First-principles data

According to r2SCAN+rVV10, cubic SnZnNi (F-43m, No. 216) has a D_calc of 8.03 g/cm3, a ΔE vs. competing phases of 43 meV atom⁻¹, an atomisation energy per atom of 3.53 eV per atom and a total DOS at the Fermi energy of 0.41 per eV per atom. According to r2SCANh, monoclinic Al₂Te₄O₁₁ (P2₁/c, No. 14) has an optical permittivity ε_opt of 3.70, a frequency of the lowest Γ-point optical mode of -30 cm^-1 and a max. Gamma-point phonon frequency (incl. LO/TO splitting) of 887 cm^-1. According to harmonic phonons in HSE06 (as a correction to r2SCAN's), alpha-Zn₂BaAs₂ has a ⟨ωph⟩ (HSE06) of 131 cm^-1, a HSE06 zero-point energy of 24.4 meV atom⁻¹, a HSE06-calculated lowest vibrational frequency among modes that double the unit cell (negative for an unstable mode) of 32 cm^-1, a highest HSE06 phonon frequency of 229 cm^-1 and an rms vibrational amplitude of zinc along a single axis at 0 K with the HSE06 hybrid functional of 0.04772 angstrom. At the DFT-r2SCAN level, the (001) surface of CdZnS2 (P-4m2) shows a specific surface energy of 0.66 J/m^2. At the DFT-PBEsol level, hexagonal Ta₃KS₆ (P-62m, No. 189) shows a bulk modulus of 43 GPa. According to DFT-HSE06, silicon has a calculated electronic band gap of 1.14 eV. As measured, it has a band gap of 1.12 eV (cubic, 298 K). At the DFT-r2SCAN level, tetragonal Sn₂ZnCdCu₄S₈ (P-42m, No. 111) shows a lattice thermal conductivity along the c axis at 300 K (BTE, r2SCAN) of 5.97 W/m·K. At the DFT-r2SCAN level, cubic NbTl₃S₄ (I-43m, No. 217) shows a magnetic moment per atom of 0.00 μ_B/atom. At the DFT-r2SCAN level, zinc-blende magnesium oxide shows an optical permittivity ε_opt of 2.85, a frequency of the lowest Γ-point optical mode of 512 cm^-1 and a max. Gamma-point phonon frequency (incl. LO/TO splitting) of 717 cm^-1. Experimentally, MgO (Fm-3m) has an electronic permittivity of 3.01 (295 K, from oscillator fit to reflectance, infrared reflectance). According to G₀W₀@r2SCAN, orthorhombic AlZnAg₂ (Pmm2, No. 25) has a G0W0 quasiparticle lifetime of electrons 2 eV above the Fermi level of 14.8 fs, a G0W0 electron inelastic scattering length at 2 eV of 17.7 nm, a G0W0 electron inelastic scattering length at 5 eV of 4.58 nm, a quasihole lifetime at 2 eV from one-shot GW of 11.8 fs and a G0W0 hole inelastic mean free path at 2 eV of 13.2 nm. At the r2SCAN+rVV10 level, rhombohedral gallium(II) sulfide (R-3m, No. 166) shows a binding energy EB of the indirect exciton screened by both electronic and ionic polarisation of 0.0801 eV, a ground-state exciton binding energy including lattice screening of 0.0801 eV, a ground-state exciton radius with lattice screening of 10.7 angstrom, an energy below which phonons contribute 90% of the ionic screening of 44 meV and a relative reduction in binding energy of the lowest exciton (direct or indirect) due to ionic screening of 33 %. According to DFT-PBEsol, the (312) surface of Ti2Si (I4/mcm) has a WF of 3.96 eV.